Calculated properties

Crystal, Symmetry, Case, Functional, Remark, Result
amorphous SiOCN network in which 11% of the atoms are hydrogen (simulation cell Si40O40N18C10H14), -, "reaction Si-O + H2 → Si-H + H-O of one molecule with one Si-O bond, at one 1.66 Å bond picked for a low product, with the attacked Si bonded to 2 O, 1 N and 1 C, and the leaving O to 2 Si at an angle of 172° to the bond", PBE0-D3(BJ) on r2SCAN+rVV10 geometries, "barely checked against measurements; the glass is a bond-switching model; probably about 0.2 eV too low, to judge by coupled cluster on molecules", transition-state energy relative to the gas-phase molecule and pristine glass 2.10 eV; ΔE‡ relative to the molecule's lowest minimum beside the bond 2.09 eV
zinc-blende ZnSe, F-43m, interstitial Cl, r2SCAN with HSE06 band edges, a lower state may be missing; a further charge may be stable, most positive stable charge state 1 e; q_min (lowest stable charge state) -1 e
"SiF3-OAs(OH)2 + H3PO4 reaction (aqueous, Si-O cleavage, As-doped oxide cluster model)", -, "associative attack at 1 molar etchant, with 3 more water molecules included explicitly", PBE0-D3(BJ)/SMD//B3LYP-D4, this method missed its lab check; the change with temperature is unreliable, base-10 logarithm of the per-bond Eyring rate in s⁻¹ at 80 °C and an etchant concentration of 1 mol L⁻¹ 4.4; base-10 logarithm of the per-bond Eyring rate in s⁻¹ at 160 °C and an etchant concentration of 1 mol L⁻¹ 3.8
Si4O5N2 on Si(001), -, O atom (bonded to 2 Si at 1.64 Å with an angle of 154°; 2.6 Å from the defect's centre; 3.5 Å into the amorphous Si4O5N2 from the interface) at an O vacancy (charge 0; 4.8 Å into the amorphous Si4O5N2 from the interface) in a stack, PBEsol ΔSCF on HSE06 geometries, atoms' shifts narrowly missed their lab check; one small model of the interface, "O 1s core-level shift relative to the same atom in the defect-free structure -0.27 eV; ΔEB^initial(O 1s) vs. the same atom without the defect -0.04 eV; O 1s ΔBE, final-state part (with defect minus without, same atom) -0.23 eV"
amorphous InGaZnO4, -, "O atom (neighbours Ga at 1.87 Å (which has 4 O), Zn at 1.97 Å (4 O), Zn at 2.04 Å (4 O), Zn at 2.16 Å (3 O); 2.62 Å from the defect) at an O vacancy holding two H (charge 0; as two H on metals; the missing O was bonded to 3 In and 1 Zn; nearest metals In at 1.8 Å, Zn at 2.0 Å, In at 2.2 Å, In at 2.6 Å and Ga at 3.5 Å)", LAK ΔSCF on r2SCAN geometries, not checked against measurements; a learned potential made the glass; includes a lasting rearrangement of the glass, core-electron binding energy shift ΔCEBE of O 1s from the O mean in the defect-free film 0.55 eV
single W atom on free-standing monolayer 1H-WSe2 with one Se of the top layer substituted by O, -, -, RPBE on r2SCAN+rVV10 geometries, the same calculation in r2SCAN+rVV10 missed its lab check; a lower state that displaces an atom of the sheet isn't counted, "E_ads at the most favorable site, referenced to the isolated atom, positive for binding 2.59 eV; ΔE at the most stable site, relative to an adatom on the defect-free sheet -2.00 eV"
4H-silicon carbide, -, "boron at an interstitial site, overall spin moment 0 μB when the defect charge is +3, 1 μB when it is +2, metastable arrangement when it is +3", r2SCAN + one-dimensional multiphonon theory with HSE06 coupling, "other routes probably dominate; the repulsion is overstated; such values missed their lab check badly, and real capture can be far faster", "direct multiphonon-emission cross section for valence-band hole capture at 300 K, q = +2 5.6e-23 cm²"
reaction CHC* → CH* + C* on the Si-terminated tetragonal WSi2(112) surface, -, -, rev-vdW-DF2, a much lower path may exist, "breaking C–C bond length in the transition state 1.84 Å; ν‡ (magnitude of the imaginary frequency, fixed slab) 335 cm⁻¹; transition-state net Bader charge of the adsorbate -2.96 e; ZPE difference between transition state and initial state -0.08 eV"
gaseous Ag(OMe), -, -, PBE0-D3(BJ), -, permanent electric dipole moment 4.21 D; energy of the highest-lying occupied molecular orbital -6.22 eV; theoretical E_gap (HOMO-LUMO) 3.43 eV; zero-point vibrational correction 105.3 kJ/mol; S°(298 K) 295 J/(mol K); harmonic frequency of the mode with the highest IR intensity 2940 cm⁻¹
Rh (rhodium), "Fm-3m, No. 225", "iodine at an interstitial site, HI and H2 partial pressures of 1 bar each, compound formation neglected", RPBE on rescaled r2SCAN geometries, "not checked against measurements; the small cell strains the interstitial, raising its energy", common logarithm of the equilibrium I-to-host atom ratio in solid solution at 100 °C -113.9; common logarithm of the equilibrium I-to-host atom ratio in solid solution at 400 °C -65.3; common logarithm of the equilibrium I-to-host atom ratio in solid solution at 800 °C -42.7
the gas-phase dissociative electron attachment e⁻ + InMe(NH2) → InMe⁻ + NH2, -, -, ωB97M-V//ωB97X-D3(BJ), not checked against measurements, 0 K thermochemical threshold energy 1.54 eV
amorphous ternary oxide containing indium and zinc in a mole ratio of 5 to 1, -, "O atom (bonded to 4 In; 3.15 Å from the defect) at an O vacancy (charge 0; the missing O was bonded to 4 In; nearest metals In at 2.1 Å, In at 2.2 Å, In at 2.6 Å, In at 2.7 Å and Zn at 3.3 Å)", HSE06 on r2SCAN geometries, such values missed their lab check; a learned potential made the glass; the structure isn't a minimum in HSE06, electric quadrupole coupling constant C_Q of the O-17 nucleus 2.71 MHz